First-principles data

Formula, Space group, Functional, Formation energy from the elements [eV/atom]
Al2Ga2Sb3P, No. 35, GGA-PBEsol, -0.17